DFT results

r²SCAN gives O-vacancy defect in an a-In-Zn-O film composition of In:Zn = 2:1 (atomic) (averaged over the O sites of 1 In + 2 Zn type) (remark: a learned potential made the glass; not checked against measurements) an energy relative to the average O site (charge +2) of -0.09 eV.
r2SCAN+rVV10//rev-vdW-DF2 predicts that the Cl-transfer step from adsorbed SiH₂Cl₂ to the Cu(111) surface, SiH₂Cl₂* → SiH₂Cl* + Cl* (remark: the same calculation in rev-vdW-DF2 missed its lab check) has an activation barrier from the adsorbed reactant of 0.42 eV and an energy of the transition state relative to the gas-phase reactant of -0.44 eV.
r2SCAN+rVV10 on rev-vdW-DF2 geometries predicts that an ordered monolayer of the phosphonic acid C11H26NO3P (R-PO(OH)2 → RPO3H* + H*, R = 11-aminoundecyl, H* on a surface anion) on clean monoclinic HfO₂(1̄11) (Γ = 4.58 molecules nm⁻², 2/cell) (remark: not checked against measurements; a proton has passed between the heads, so the equation gives their average form) has a reaction energy per molecule (from the uncoated surface and the gas, negative if favourable) of -3.87 eV.
r2SCAN+rVV10 gives an individual N atom on an unsupported graphene layer without defects (in the landing configuration) a harmonic wavenumber of the guest with the sheet held still (highest mode) of 756 cm-1, a harmonic wavenumber of the guest with the sheet held still (2nd highest mode) of 545 cm-1 and a harmonic wavenumber of the guest with the sheet held still (3rd highest mode) of 387 cm-1.
r²SCAN predicts that an O atom (bonded to 1 In and 3 Ga; to 1 In and 2 Ga without the defect; 2.83 Å from the defect) at an O vacancy holding one H (charge +1; as H on metal; the missing O was bonded to 1 In and 2 Ga; nearest metals Ga at 1.8 Å, Ga at 2.0 Å, In at 2.5 Å, In at 3.2 Å and Zn at 3.2 Å) in amorphous InGaZnO4 (cooled at 270 K/ps) (remark: not checked against measurements; a learned potential made the glass; includes a lasting rearrangement of the glass; without the cell's charged background, about 0.2 eV higher per unit of positive charge; with the core hole its sign may differ) has an initial-state O 1s binding-energy shift (relative to its element's mean in the defect-free film) of 0.31 eV and an initial-state O 1s binding-energy shift (relative to the same atom without the defect) of 0.11 eV.
HSE06 ΔSCF on r2SCAN+rVV10 geometries gives a surface O atom (bonded to H and Si, and to In of the adsorbate; level with the adsorbate-free surface's top heavy atom) beside reacted InMe3 (split into C2H6In (on Ge and O) and CH3 (on Si)) on Si₀.₅Ge₀.₅(100) with OH and H coadsorbed at the Si and Ge sites, respectively, of every dimer, on alternate sides of the row (adsorbed at an areal density of 0.82/nm²) (remark: its lab check passed, but had no case like this; one random arrangement of the alloy; other products may be lower) a core-level O 1s binding energy (from the vacuum level of the adsorbate-free surface, calibrated to one measured line) of 537.32 eV.
r²SCAN gives an ordered alloy with C substituting for 1 of 8 In atoms in indium phosphide (F4̄3m) (charge-neutral In₇CP₈ cell with F4̄3m symmetry, sheared on the (111) plane in the [112̄] direction, remaining stresses relaxed to zero) a distance between the In-P neighbours that the load stretches most (at 0% shear strain) of 2.647 Å, a distance between the In-P neighbours that the load stretches most (at 1.4% shear strain) of 2.652 Å, a distance between the In-P neighbours that the load stretches most (at 3.5% shear strain) of 2.657 Å, a distance between the In-P neighbours that the load stretches most (at 7% shear strain) of 2.673 Å, a distance between the In-P neighbours that the load stretches most (at 10.5% shear strain) of 2.694 Å and a distance between the In-P neighbours that the load stretches most (at 14% shear strain) of 2.717 Å.
ωB97M-V//ωB97X-D3(BJ) predicts that the F⁻ + PF₄⁺ ion-pair channel of gas-phase PF₅ under electron impact (remark: not checked against measurements) has a thermochemical threshold energy at 0 K of 9.79 eV.
transition-state theory on r2SCAN+rVV10 predicts that the reaction Ru(dmbd)(CO)3 → Ru(dmbd)(CO)2* + CO* (Ru(dmbd)(CO)3 = tricarbonyl(2,3-dimethylbutadiene)ruthenium) at a full inhibitor layer of (dimethylamino)trimethylsilane (bound by SiMe3(NMe2) → SiC5H14N* + ½ H2; 1.9 per nm²), less one molecule per cell, on bare Ru(0001) (1.57 nm² cell, gas at 10 Pa) (remark: not checked against measurements; from a constrained structure, not a true saddle; with estimated vibrations) has a Arrhenius activation energy of the reaction from the adsorbed state (250 °C) of 0.18 eV, a log10 of the prefactor of the reaction from the adsorbed state in s⁻¹ (250 °C) of 13.1, a log10 of the rate constant of the reaction from the adsorbed state in s⁻¹ (250 °C) of 11.4, a log10 of the reverse rate constant in s⁻¹ (250 °C) of 8.1 and a log10 of the forward rate per site in s⁻¹, ignoring the reverse reaction (250 °C) of 4.1.
optB88-vdW//rev-vdW-DF2 predicts that the reaction COOH* → CO2* + H* on Ni-terminated δ-Ni2Si(100) (axes b < a < c) (remark: not checked against measurements) has a reaction energy (each species adsorbed separately) of 0.11 eV.
harmonic transition-state theory on r2SCAN+rVV10//rev-vdW-DF2 predicts that the reaction SiI3OC(CH3)(CHC(CH3)(O))* → SiI2OC(CH3)(CHC(CH3)(O))* + I* on Si-terminated IrSi(011) (axes b < a < c) (remark: the same calculation in rev-vdW-DF2 missed its lab check on barriers; a lower, chelated state may have been missed; the barrier may be too low, as DFT didn't follow the whole path) has a log10 of the forward rate constant in s⁻¹ (200 °C) of 7.6, a log10 of the forward rate constant in s⁻¹ (300 °C) of 8.6 and a log10 of the forward rate constant in s⁻¹ (400 °C) of 9.3.
RPBE//rev-vdW-DF2 gives the elementary step O₂* → 2O* on Rh(111) with an O precoverage of 9.9 × 10¹⁴ atoms/cm² (cell cross-section 1.01 nm^2) (remark: the layer rearranges into a higher form than its reference, and a lower one may exist; the search may have missed a lower arrangement of the layer) a reverse activation barrier from the separately adsorbed products of 1.61 eV and an energy of the transition state less that on the clean surface, both relative to the gas of 1.90 eV.
r2SCAN+rVV10 gives a full inhibitor layer of 1-hexene (bound by BuCHCH2 + H* → C6H13*) on a-SiO₂ with a surface OH coverage of 4.1 per nm² (surface cell area 1.45 nm², 3.4 molecules nm⁻²) (remark: this method missed its lab check on layers' densities and losses; one patch of a glass that a learned potential made; the slab has a lower form; this layer may not form) a mean reaction energy per molecule of -1.08 eV and a reaction energy of putting back the most weakly held molecule of -1.05 eV.
ωB97M-V//ωB97X-D3(BJ) predicts that the gas-phase dissociative ionization e⁻ + WO2H(OiPr) → W(O)H(OiPr)⁺ + O + 2 e⁻ (remark: not checked against measurements) has a thermochemical threshold energy at 0 K of 14.91 eV.
harmonic transition-state theory on rev-vdW-DF2 predicts that the surface dissociation step SiH₄* + * → SiH₃* + H* on Ni/Si-terminated NiSi(111) (remark: this method missed its lab check on barriers; the saddle is mainly another motion than the bond's breaking) has a log10 of the forward rate constant in s⁻¹ (200 °C) of 9.3, a log10 of the forward rate constant in s⁻¹ (300 °C) of 9.7, a log10 of the forward rate constant in s⁻¹ (400 °C) of 9.9, a log10 of the backward rate constant in s⁻¹ (300 °C, per site at unit coverages) of 0.3 and a log10 of the reaction probability per collision from the gas (300 °C) of -1.9.
harmonic transition-state theory on optB88-vdW//rev-vdW-DF2 gives splitting of chemisorbed SiF₂I₂ into adsorbed SiF₂I and an iodine adatom on Si-terminated C54-type TiSi₂(111) (remark: the same calculation in rev-vdW-DF2 missed its lab check on barriers) a log10 of the forward rate constant in s⁻¹ (200 °C) of 10.3, a log10 of the forward rate constant in s⁻¹ (300 °C) of 10.7, a log10 of the forward rate constant in s⁻¹ (400 °C) of 11.0, a log10 of the backward rate constant in s⁻¹ (300 °C, per site at unit coverages) of 1.5 and a log10 of the reaction probability per collision from the gas (300 °C) of -1.7.
r²SCAN gives a Ga atom (bonded to 5 O; to 4 O without the defect; 3.25 Å from the defect) at interstitial H (charge +1; as a hydroxyl; nearest metals Zn at 2.5 Å, Zn at 2.5 Å, In at 2.7 Å, Zn at 2.7 Å and In at 3.0 Å) in amorphous multicomponent oxide with In, Ga and Zn cations in a mole ratio of 2:1:3 (remark: such values missed their lab check; a learned potential made the glass; the sign means little, as η is near 1) a quadrupole coupling C_Q of ⁷¹Ga of 12.4 MHz and a field-gradient asymmetry η of 0.97.
r2SCAN+rVV10 gives ZrO₂ (polar orthorhombic, No. 29) doped with La and Nb on 6.25% and 6.25% of the cation sites respectively (fully relaxed (zero stress), one Zr₂₈La₂Nb₂O₆₄ SQS realization, single ferroelectric domain, Voigt axes 1 ∥ long lattice vector and 3 ∥ P counted from fluorite) (remark: not checked against measurements) an elastic constant C11 of 333 GPa, an elastic constant C22 of 369 GPa, an elastic constant C33 of 348 GPa, an elastic constant C23 of 124 GPa, an elastic constant C13 of 100 GPa and an elastic constant C12 of 133 GPa.
PBE0-D3(BJ) on r2SCAN+rVV10 geometries predicts that the reaction Si-CH3 + H2O → Si-OH + CH4 of one molecule with one Si-CH3 bond in OSG (SiCOH) with two methyl groups per three Si atoms (modeled as Si₂₇C₁₈O₄₅H₅₄) (one bond chosen for a low TS, 1.83 Å long, coordination 3 O + 1 C at the attacked Si and 3 H + 1 Si at the leaving C, angles to the bond at that C 110°, 111°, 113°) (remark: the glass is a bond-switching model) has a computed gap of the cell at Γ (before the molecule comes) of 7.88 eV, a computed gap of the cell at Γ (with the molecule beside it, before it reacts) of 7.96 eV, a computed gap of the cell at Γ (at the transition state) of 7.24 eV and a computed gap of the cell at Γ (in the product) of 7.75 eV.
r2SCAN+rVV10//rev-vdW-DF2 gives the reaction Al(CH3)2Cl* → Al(CH3)2* + Cl* on Mo(110) (remark: this method puts whole depositions too far uphill) a reaction energy (each species adsorbed separately) of -0.41 eV.
ωB97M-V//ωB97X-D3(BJ) predicts that the gas-phase dissociation Mo(tBu)F5⁻ → MoF5 + tBu⁻ (remark: not checked against measurements) has a dissociation energy at 0 K of 4.53 eV.
r2SCAN+rVV10//rev-vdW-DF2 predicts that the reaction Mo((CH3)3CN)2(N(CH3)2)N* → Mo((CH3)3CN)2N* + N(CH3)2* on Mo/N-terminated β-Mo2N(001) (remark: this method puts whole depositions too far uphill; the program warned about an electronic state) has a reaction energy (each species adsorbed separately) of 0.44 eV.
PBE0-D3(BJ) predicts that the gas-phase reaction SiH2Cl2 → SiHCl2 + H (remark: not checked against measurements) has a reaction enthalpy at 298 K of 362.4 kJ/mol and a reaction entropy at 298 K and 1 bar of 124 J/(mol K).
transition-state theory on optB88-vdW//r2SCAN+rVV10 gives the reaction SiMe3(NHSiMe3) → SiMe3* + NHSiMe3* (SiMe3(NHSiMe3) = hexamethyldisilazane) on bare TiN(100) surface (A = 1.16 nm², P = 10 Pa) (remark: r2SCAN+rVV10 missed its lab check on sticking probabilities; crowded by its periodic images; the product can fall back, so it assumes a further step that takes 1 s) a log10 of the net rate per site in s⁻¹, ignoring competing reactions (150 °C) of -8.2, a log10 of the net rate per site in s⁻¹, ignoring competing reactions (250 °C) of -7.3, a log10 of the net rate per site in s⁻¹, ignoring competing reactions (350 °C) of -7.5 and a log10 of the net rate per site in s⁻¹, ignoring competing reactions (450 °C) of -8.2.